Cs3AcBi2Se6 (C2/m) | r2SCAN+rVV10 | average Bader volume of Cs 38.6 Å^3 | average Bader volume of Bi 24.6 Å^3 | average Bader volume of Ac 26.2 Å^3 | average Bader volume of Se 38.2 Å^3
SrSnSe2 (P21/c) | r2SCAN+rVV10 | average Bader volume of Sr 19.7 Å^3 | average Bader volume of Sn 26.7 Å^3 | average Bader volume of Se 35.5 Å^3
C13H10N2O (P21) | r2SCAN+rVV10 | average Bader volume of C 9.9 Å^3 | average Bader volume of H 5.7 Å^3 | average Bader volume of O 15.6 Å^3 | average Bader volume of N 14.2 Å^3
Sr2Ir3PtSb4 (P-4m2) | DFT (r2SCAN) | average Bader volume of Sr 18.5 Å^3 | average Bader volume of Ir 25.3 Å^3 | average Bader volume of Pt 24.3 Å^3 | average Bader volume of Sb 21.9 Å^3
Bi2TeO5 (P21/c) | DFT (r2SCAN) | average Bader volume of Bi 19.6 Å^3 | average Bader volume of Te 18.4 Å^3 | average Bader volume of O 15.3 Å^3
YMgZnIn (F-43m) | DFT (r2SCAN) | average Bader volume of Y 17.4 Å^3 | average Bader volume of Mg 7.1 Å^3 | average Bader volume of Zn 27.3 Å^3 | average Bader volume of In 36.4 Å^3
MgHfPt2 (Cmcm) | DFT (r2SCAN) | average Bader volume of Mg 5.6 Å^3 | average Bader volume of Hf 12.3 Å^3 | average Bader volume of Pt 25.7 Å^3
alpha-TeO2 (P41212) | DFT (r2SCAN) | average Bader volume of Te 16.6 Å^3 | average Bader volume of O 14.3 Å^3
RuZn3 (I4/mmm) | DFT (r2SCAN) | average Bader volume of Ru 17.4 Å^3 | average Bader volume of Zn 12.2 Å^3
GdCrCl6 (C2) | r2SCAN+U+rVV10 | average Bader volume of Gd 16.2 Å^3 | average Bader volume of Cr 9.1 Å^3 | average Bader volume of Cl 30.5 Å^3
Zn2RhF8 (C2/m) | DFT (r2SCAN) | average Bader volume of Zn 8.7 Å^3 | average Bader volume of Rh 10.6 Å^3 | average Bader volume of F 12.9 Å^3
DyV6Sn6 (P6/mmm) | DFT (r2SCAN) | average Bader volume of Dy 16.6 Å^3 | average Bader volume of V 13.0 Å^3 | average Bader volume of Sn 24.1 Å^3